{"compound": "CHC adsorbed on Co/Si-terminated CoSi(100)", "system": "1.17 nm² cell", "method": "rev-vdW-DF2", "remark": "the surface itself rearranges", "Φ at 9.4 adsorbates per nm² [eV]": 3.83, "q_Bader per adsorbate (average, 9.4 nm⁻²) [e]": -1.13, "Φ at 10.2 adsorbates per nm² [eV]": 4.00, "q_Bader per adsorbate (average, 10.2 nm⁻²) [e]": -1.03}
{"compound": "a-SiO2 with an OH site density of 4.1 sites/nm²", "system": "bis(ethylbenzene)molybdenum adsorbed on a full inhibitor layer of bis(dimethylamino)dimethylsilane (bound by SiMe2(NMe2)2 + H* → SiC4H12N* + C2H7N; 2.1 per nm²), 1.45 nm² cell", "method": "transition-state theory on rev-vdW-DF2//r2SCAN+rVV10", "remark": "not checked against measurements; one patch of a glass that a learned potential made; the slab has a lower form; with estimated vibrations", "log10 of the molecular desorption rate constant in s⁻¹ at 150 °C": 12.5}
{"compound": "bond scission of adsorbed BHCl that gives BCl* and H* on cobalt (0001)", "method": "r2SCAN+rVV10//rev-vdW-DF2", "remark": "the same calculation in rev-vdW-DF2 missed its lab check", "barrier height from the adsorbed reactant to the transition state [eV]": 0.10}
{"compound": "dissociative attachment process e + OsO2F2 → F⁻ + OsO2F in the gas phase", "method": "r2SCAN-D4//ωB97X-D3(BJ)", "remark": "not checked against measurements", "0 K thermochemical threshold energy [eV]": 0.28}
{"compound": "amorphous In-Zn-O with In:Zn = 1:3", "system": "O atom (bonded to 2 In and 2 Zn; 2.94 Å from the defect) at an O vacancy (charge +2; the missing O was bonded to 2 In and 2 Zn; nearest metals In at 2.2 Å, Zn at 2.5 Å, Zn at 2.5 Å, In at 2.7 Å and In at 3.2 Å)", "method": "LAK on r2SCAN geometries", "remark": "such values missed their lab check; a learned potential made the glass", "¹⁷O quadrupolar coupling constant C_Q [MHz]": -3.01}
{"compound": "P42/nmc-phase HfO2 whose cation sites are 6.25% La and whose O sites are 1.56% vacant, the vacancies compensating the dopant", "system": "stress-free, one quasi-random Hf30La2O63 cell", "method": "PBEsol", "remark": "not checked against measurements; the tetragonal cell is distorted, and is tetragonal only on average", "calculated energy band gap (counting any defect levels) [eV]": 4.19}
{"compound": "a vacancy of S beside a vacancy of S in the same plane in free-standing monolayer 1T-SnS2", "method": "dielectric-dependent range-separated hybrid r2SCAN", "remark": "such values missed their lab check", "(+2/+1) charge transition level above the VBM [eV]": 1.75, "(+2/+1) charge transition level below the CBM [eV]": 1.83, "(+2/+1) transition level referenced to vacuum [eV]": -6.27, "(−1/−2) charge transition level above the VBM [eV]": 3.42, "(−1/−2) charge transition level below the CBM [eV]": 0.17, "(-1/-2) transition level referenced to vacuum [eV]": -4.61}
{"compound": "In-Ga-Zn oxide (amorphous, 3:1:2 metal atomic ratio)", "system": "In atom (neighbours O at 2.05, 2.13 and 2.18 Å; nearest metal Zn at 2.91 Å; 1.82 Å from the defect) with the most spin in its sphere at an O vacancy (charge +1; the missing O was bonded to 1 In, 2 Ga and 1 Zn; nearest metals In at 1.8 Å, Ga at 2.1 Å, Zn at 2.1 Å, Ga at 2.2 Å and In at 3.8 Å)", "method": "LAK on r2SCAN geometries", "remark": "not checked against measurements; a learned potential made the glass; it may ionize in a larger cell; the isotropic part lacks core polarization; this form is never the stable one in HSE06", "a_iso(¹¹⁵In) [MHz]": 5934, "smallest-magnitude eigenvalue of the In-115 hyperfine matrix [MHz]": 5838, "second-strongest principal hyperfine coupling to the indium-115 nucleus [MHz]": 5840, "¹¹⁵In HFCC (largest-magnitude principal component) [MHz]": 6123}
{"compound": "rutile TiO2", "system": "(110) film at +0.5% biaxial strain, space group Imma, the ideal rutile cell's axes a ≤ b", "method": "LDA", "remark": "not checked against measurements; its symmetry isn't settled; undoped rutile TiO2 comes out much too soft", "ionic polarization calculated from formal charges [μC/cm²]": 0.0}
{"compound": "the gas-phase dissociative ionization e⁻ + Zr(NH2)(NMe2)2 → Zr(NMe2)2 + NH2⁺ + 2 e⁻", "method": "r2SCAN-D4//ωB97X-D3(BJ)", "remark": "not checked against measurements; a ground state's spin is unsure", "0 K thermochemical threshold energy [eV]": 15.39}
{"compound": "bare Mo(110)", "system": "Si atom (in SiH; bonded to H, and to 4 Mo of the surface) of reacted SiHCl3 (split into SiH (on Mo) and 3 × Cl (on Mo)), coverage 0.89 per nm²", "method": "PBEsol ΔSCF on r2SCAN+rVV10 geometries", "remark": "not checked against measurements; other products may be lower", "Si 2p3/2 CLS after adding the surface's pre-adsorption work function (ref. Si bonded to H and 3 Cl in SiHCl3 gas) [eV]": -5.73}
{"compound": "clean (110) surface of InAs", "system": "reaction HfCl4 → HfCl3* + Cl* (dissociative adsorption), 1.57 nm² cell", "method": "HSE06-D3(BJ)//r2SCAN+rVV10", "remark": "r2SCAN+rVV10 missed its lab check on barriers", "energy barrier measured from the adsorbed state [eV]": 0.50, "apparent barrier referenced to separated reactants [eV]": -1.04, "reverse barrier height E_b,rev [eV]": 0.13, "overall activation energy, largest rise from any state to a later one [eV]": 0.50}
{"compound": "isolated neutral N–Ne diatomic system", "system": "lowest electronic state found, classical scattering by the repulsive part of the potential, by centre-of-mass energy", "method": "scalar-relativistic PBE0", "remark": "not checked against measurements", "momentum-transfer cross section at 100 eV [Å²]": 1.43, "momentum-transfer cross section at 300 eV [Å²]": 0.766, "momentum-transfer cross section at 1000 eV [Å²]": 0.322, "momentum-transfer cross section at 3000 eV [Å²]": 0.111}
{"compound": "the gas-phase dissociative ionization e⁻ + ZnCpCl → ZnCp⁺ + Cl + 2 e⁻", "method": "B2GP-PLYP-D3(BJ)//ωB97X-D3(BJ)", "remark": "not checked against measurements", "0 K thermochemical threshold energy [eV]": 11.83}
{"compound": "RuSi(110) surface", "space_group": "Pm-3m", "system": "16.5 Å slab, relaxed in the 1×1 cell, cut between atomic planes 2.06 Å apart, with Ru and Si outermost on both sides, for the Ru atom 2.17 Å below the outermost atom", "method": "r2SCAN", "z − z_bulk (z along the outward surface normal) [Å]": -0.05, "in-plane displacement from the bulk position [Å]": 0.00, "QTAIM atomic charge [e]": -0.83, "shortest Ru-Si interatomic distance [Å]": 2.469}
{"compound": "rhombohedral BaTiO3", "space_group": "R3m", "system": "B on O's site", "method": "DD-RSH-CAM", "remark": "a further charge may be stable", "max. stable charge state q [e]": 5}